DFT results

Calculations on RuPt2CuAl8 (P422) with r2SCAN meta-GGA yield an a-axis lattice constant of 5.960 Å and a length of lattice vector c of 5.294 Å.
With r2SCAN meta-GGA, we obtain for a Nb atom occupying a Zr lattice site (Nb_Zr) in a sheet of Hf2ZrS4Se2 (substituted fraction x = 1/4) an a-axis lattice constant of 6.386 Å, a cell length b of 11.05 Å, a geometric thickness (center to center of the outermost atoms) of 3.242 Å, an average of the 6 shortest interatomic distances from the doping site of 2.557 Å and a change in the in-plane area per atom of -0.965 %.
Calculations on Ti4GaN2 (Cmcm) with r2SCAN meta-GGA yield an a-axis lattice constant of 3.113 Å, a cell length b of 10.34 Å and a length of lattice vector c of 10.74 Å.
With r2SCAN meta-GGA, we obtain for an In atom occupying a Ge lattice site (In_Ge) in Cu9Al2Ge (P4/mmm) (substituted fraction x = 1/4) an a-axis lattice constant of 3.685 Å, a length of lattice vector c of 10.85 Å, an average of the 12 shortest interatomic distances from the doping site of 2.659 Å and a relative change in volume per atom of 1.043 %.
Calculations on an Ir atom occupying a Pt lattice site (Ir_Pt) (next to 4 Pt and 8 W) in WPt (Amm2) (substituted fraction x = 1/18) with r2SCAN meta-GGA yield an a-axis lattice constant of 4.489 Å, a cell length b of 8.453 Å, a length of lattice vector c of 4.846 Å, an average of the 12 shortest interatomic distances from the doping site of 2.785 Å and a relative change in volume per atom of -0.157 %.
Calculations on a C atom occupying a N lattice site (C_N) (next to 2 Mg, 3 Nb and 1 Sc) in MgScNb2N4 (P2/m) (substituted fraction x = 1/16) with r2SCAN meta-GGA (remark: doubtful: the cells may differ in a second way, such as a distortion that only some of them made, so their differences needn't come from the stated change) yield an a-axis lattice constant of 5.369 Å, a cell length b of 3.092 Å, a length of lattice vector c of 5.511 Å, an average of the 6 shortest interatomic distances from the doping site of 2.177 Å and a relative change in volume per atom of 1.304 %.
With r2SCAN meta-GGA, we obtain for a Sn atom occupying a Zn lattice site (Sn_Zn) (site 1 of 5) in CuZn15 (P-6m2) (substituted fraction x = 1/45) an a-axis lattice constant of 5.350 Å, a length of lattice vector c of 9.153 Å, an average of the 12 shortest interatomic distances from the doping site of 2.850 Å and a relative change in volume per atom of 2.715 %.
With GGA-PBEsol, we obtain for a Pd atom occupying an Ir lattice site (Pd_Ir) in TiFeIrIn (F-43m) (substituted fraction x = 1/8) an a-axis lattice constant of 6.151 Å, an average of the 8 shortest interatomic distances from the doping site of 2.673 Å and a relative change in volume per atom of 0.309 %.